AuAsO₄ (100) surface [I4̄, No. 82], 15.1 Å thick film; r2SCAN; surface formation energy 0.4 J/m^2
Zr4CN3 [P-3m1]; PET-MAD-S 1.6 (machine-learned potential); E_f -1.7 eV/atom